| Formula | Symmetry | Theory | Result |
|---|---|---|---|
| Be3MgTe4 | I-42m | r²SCAN+rVV10 | crystallographic density Dx 4.68 g/cm3; energy relative to competing phases 49 meV/atom; cohesive energy 3.49 eV/atom |
| Br3LiPb3S4Si (11-20) | P63 | DFT (r2SCAN) | surface energy σ 0.24 J/m^2 |